{"compound": "Ag6AsPO8", "space_group": "R3", "method": "DFT-r2SCAN", "formation energy [eV per atom]": -1.01}
{"compound": "Ni3InSn5", "space_group": "P6/mmm", "system": "neutral Sn vacancy (next to 6 Ni), 27-atom cell, from the pure elements", "method": "DFT-HSE06", "remark": "doubtful: it includes the strain energy of another functional's geometry", "formation energy [eV]": 2.34}